First-principles data

## Ga-Zn-O in the amorphous phase (Ga:Zn at. ratio 1:5), Zn atom (bonded to 4 O; 3.43 Å from the defect) at an O vacancy (charge 0; the missing O was bonded to 1 Ga and 2 Zn; nearest metals Zn at 1.6 Å, Zn at 1.6 Å, Ga at 1.6 Å, Zn at 3.2 Å and Zn at 3.4 Å)
DFT (r2SCAN) results
remark: not checked against measurements; a learned potential made the glass; with the core hole its sign may differ
initial-state contribution to the Zn 1s binding energy shift from the average over Zn atoms in the defect-free film: -0.26 eV
initial-state chemical shift of the Zn 1s XPS binding energy from the same atom's defect-free value: 0.01 eV

## Ga-Zn-O in the amorphous phase (Ga:Zn at. ratio 1:2), Zn atom (neighbours O at 1.85, 1.90, 2.03 and 2.31 Å; nearest metal Zn at 2.82 Å; 2.3 Å from the defect) at an O vacancy (charge +2; the missing O was bonded to 1 Ga and 2 Zn; nearest metals Zn at 2.3 Å, Zn at 2.6 Å, Ga at 2.9 Å, Zn at 3.1 Å and Zn at 3.1 Å)
DFT (r2SCAN) results
remark: not checked against measurements; a learned potential made the glass; without the cell's charged background, about 0.2 eV higher per unit of positive charge; with the core hole its sign may differ
initial-state contribution to the Zn 1s binding energy shift from the average over Zn atoms in the defect-free film: 0.54 eV
initial-state chemical shift of the Zn 1s XPS binding energy from the same atom's defect-free value: 0.81 eV

## amorphous oxide with a metal composition of In:Ga:Zn = 1:3:2, Zn atom (with a share of the trapped electrons; neighbours O at 1.99, 2.00 and 2.11 Å; nearest metal Ga at 2.37 Å; 1.74 Å from the defect) at an O vacancy holding one H (charge -1; as H on metal; the missing O was bonded to 2 Ga and 1 Zn; nearest metals Ga at 1.6 Å, Zn at 1.7 Å, Ga at 1.9 Å, Ga at 2.9 Å and Zn at 3.4 Å)
DFT (r2SCAN) results
remark: not checked against measurements; a learned potential made the glass; it may ionize in a larger cell; metals trap two of the electrons, and in HSE06 such forms are almost never as stable as charge +1; without the cell's charged background, about 0.2 eV higher per unit of positive charge; with the core hole its sign may differ
initial-state contribution to the Zn 1s binding energy shift from the average over Zn atoms in the defect-free film: 0.20 eV
initial-state chemical shift of the Zn 1s XPS binding energy from the same atom's defect-free value: 0.28 eV

## In-Zn-O in the amorphous phase (In:Zn at. ratio 1:2), Zn atom (bonded to 5 O; 3.82 Å from the defect) at an O vacancy (charge 0; the missing O was bonded to 2 In and 2 Zn; nearest metals In at 1.5 Å, Zn at 1.9 Å, Zn at 2.4 Å, In at 2.5 Å and Zn at 2.9 Å)
DFT (r2SCAN) results
remark: not checked against measurements; a learned potential made the glass; includes a lasting rearrangement of the glass; with the core hole its sign may differ
initial-state contribution to the Zn 1s binding energy shift from the average over Zn atoms in the defect-free film: -0.39 eV
initial-state chemical shift of the Zn 1s XPS binding energy from the same atom's defect-free value: -0.14 eV

## amorphous Ga-Zn oxide (Ga:Zn = 1:1), Zn atom (bonded to 4 O; 3.07 Å from the defect) at an O vacancy holding one H (charge +1; as H on metal; the missing O was bonded to 1 Ga and 3 Zn; nearest metals Ga at 1.9 Å, Zn at 2.1 Å, Zn at 2.7 Å, Ga at 2.8 Å and Zn at 3.1 Å)
DFT (r2SCAN) results
remark: not checked against measurements; a learned potential made the glass; without the cell's charged background, about 0.2 eV higher per unit of positive charge; with the core hole its sign may differ
initial-state contribution to the Zn 1s binding energy shift from the average over Zn atoms in the defect-free film: 0.15 eV
initial-state chemical shift of the Zn 1s XPS binding energy from the same atom's defect-free value: -0.10 eV

## amorphous oxide with a metal composition of In:Ga:Zn = 3:1:1, Zn atom (bonded to 5 O; 2.54 Å from the defect) at interstitial H (charge -1; as a hydroxyl; nearest metals Ga at 2.4 Å, Zn at 2.5 Å, In at 2.6 Å, In at 2.8 Å and In at 2.9 Å)
DFT (r2SCAN) results
remark: not checked against measurements; a learned potential made the glass; it may ionize in a larger cell; metals trap two of the electrons, and in HSE06 such forms are almost never as stable as charge +1; includes a lasting rearrangement of the glass; without the cell's charged background, about 0.2 eV higher per unit of positive charge; with the core hole its sign may differ
initial-state contribution to the Zn 1s binding energy shift from the average over Zn atoms in the defect-free film: -0.14 eV
initial-state chemical shift of the Zn 1s XPS binding energy from the same atom's defect-free value: -0.08 eV

## amorphous In-Zn oxide (In:Zn = 1:5), Zn atom (bonded to 4 O; 3.35 Å from the defect) at an O vacancy holding two H (charge +2; as one H on metal and a hydroxyl; the missing O was bonded to 2 In and 2 Zn; nearest metals Zn at 1.8 Å, In at 2.4 Å, In at 2.4 Å, Zn at 2.8 Å and Zn at 3.6 Å)
DFT (r2SCAN) results
remark: not checked against measurements; a learned potential made the glass; without the cell's charged background, about 0.2 eV higher per unit of positive charge; with the core hole its sign may differ
initial-state contribution to the Zn 1s binding energy shift from the average over Zn atoms in the defect-free film: 0.12 eV
initial-state chemical shift of the Zn 1s XPS binding energy from the same atom's defect-free value: 0.03 eV

## amorphous oxide with a metal composition of In:Ga:Zn = 1:3:6, Zn atom (bonded to 4 O; 2.98 Å from the defect) (the higher in shift of 2 such) at interstitial H (charge -1; as H on metal; nearest metals In at 1.8 Å, Zn at 1.9 Å, Zn at 2.5 Å, Zn at 3.0 Å and Zn at 3.0 Å)
DFT (r2SCAN) results
remark: not checked against measurements; a learned potential made the glass; usually not the lowest form at this charge; without the cell's charged background, about 0.2 eV higher per unit of positive charge; with the core hole its sign may differ
initial-state contribution to the Zn 1s binding energy shift from the average over Zn atoms in the defect-free film: -0.14 eV
initial-state chemical shift of the Zn 1s XPS binding energy from the same atom's defect-free value: -0.05 eV

## amorphous oxide with a metal composition of In:Ga:Zn = 1:4:1, Zn atom (bonded to 4 O; 3.65 Å from the defect) at an O vacancy holding one H (charge +1; as H on metal; the missing O was bonded to 2 Ga and 1 Zn; nearest metals Ga at 1.9 Å, Ga at 1.9 Å, Zn at 2.3 Å, Zn at 3.6 Å and Zn at 3.7 Å)
DFT (r2SCAN) results
remark: not checked against measurements; a learned potential made the glass; without the cell's charged background, about 0.2 eV higher per unit of positive charge; with the core hole its sign may differ
initial-state contribution to the Zn 1s binding energy shift from the average over Zn atoms in the defect-free film: 0.34 eV
initial-state chemical shift of the Zn 1s XPS binding energy from the same atom's defect-free value: 0.11 eV

## amorphous oxide with a metal composition of In:Ga:Zn = 3:1:2, Zn atom (bonded to 3 O and 1 H; to 4 O without the defect; 1.88 Å from the defect) at an O vacancy holding one H (charge +1; as H on metal; the missing O was bonded to 1 In and 2 Zn; nearest metals Zn at 1.9 Å, Zn at 2.0 Å, In at 2.1 Å, In at 3.3 Å and Ga at 3.4 Å)
DFT (r2SCAN) results
remark: not checked against measurements; a learned potential made the glass; without the cell's charged background, about 0.2 eV higher per unit of positive charge; with the core hole its sign may differ
initial-state contribution to the Zn 1s binding energy shift from the average over Zn atoms in the defect-free film: 1.08 eV
initial-state chemical shift of the Zn 1s XPS binding energy from the same atom's defect-free value: 1.06 eV

## amorphous In-Zn oxide (In:Zn = 5:1), Zn atom (bonded to 4 O; 3.24 Å from the defect) at interstitial H (charge +1; as a hydroxyl; nearest metals In at 2.5 Å, In at 2.6 Å, In at 2.7 Å, In at 2.8 Å and In at 3.2 Å)
DFT (r2SCAN) results
remark: not checked against measurements; a learned potential made the glass; without the cell's charged background, about 0.2 eV higher per unit of positive charge; with the core hole its sign may differ
initial-state contribution to the Zn 1s binding energy shift from the average over Zn atoms in the defect-free film: 0.14 eV
initial-state chemical shift of the Zn 1s XPS binding energy from the same atom's defect-free value: 0.12 eV

## amorphous oxide with a metal composition of In:Ga:Zn = 2:1:3, Zn atom (bonded to 4 O; 2.49 Å from the defect) at an O vacancy (charge 0; the missing O was bonded to 1 In and 2 Zn; nearest metals Zn at 1.2 Å, In at 1.8 Å, Zn at 2.5 Å, Zn at 3.3 Å and Zn at 3.3 Å)
DFT (r2SCAN) results
remark: not checked against measurements; a learned potential made the glass; with the core hole its sign may differ
initial-state contribution to the Zn 1s binding energy shift from the average over Zn atoms in the defect-free film: 0.71 eV
initial-state chemical shift of the Zn 1s XPS binding energy from the same atom's defect-free value: 0.60 eV